Task: estimate the DFT (PBEsol) result for Na substituting for Ag in Ba2AgO3 in Immm (1 in 5).
Answer: ΔE_sub -1.25 eV

Q: What does HSE06 hybrid DFT give for Ge substituting for Si (6-fold site) in TiCoSi4 in R-3m (1 in 16) (remark: doubtful: it includes the strain energy of another functional's geometry)?
A: The ΔE_sub is 0.61 eV.

Task: estimate the DFT (PBEsol) result for Ta substituting for Hf (14-fold site) in Hf6CoP2 in P31m (1 in 18).
Answer: ΔE_sub 0.15 eV

Q: What does DFT-LDA give for manganese incorporated on the antimony sublattice in permingeatite (Cu3SbSe4) (sublattice concentration 1/4) (remark: doubtful: it includes the strain energy of another functional's geometry)?
A: The ΔE_sub is 0.31 eV.